First-principles data

tetragonal AuCu3 (I4/mmm), substitutional Li impurity at the Cu site (site 1 of 2), site fraction 1/24
functional: HSE06
substitution energy: -0.59 eV

RbGeSbBr6 (P312), (11-20) surface, 3.6 Å film
functional: HLE16
calculated minimum direct energy gap: 2.860 eV

LaPd4Sn2 (I4/mcm), (101) surface, 14.6 Å film
functional: WC
calculated bandgap energy: 0.00 eV

hexagonal Ir3Mo2Rh3 (P-6m2), neutral Mo monovacancy (site 2 of 2), supercell size: 24 atoms, reference: pure elements
functional: BEEF-vdW
remark: doubtful: it includes the strain energy of another functional's geometry
formation energy E_f: 2.20 eV